Calculated properties

BaLaF5 (C2/c), element: F, temperature: 800, vacancies: 0 | PET-MAD corrected by r2SCAN+U, by classical dynamics (remark: an upper limit, from simulated cells that differ widely) | base-10 logarithm of the partial ionic conductivity of fluorine at 800 K with no defects introduced (value or upper bound) -2.60 log₁₀ of S/cm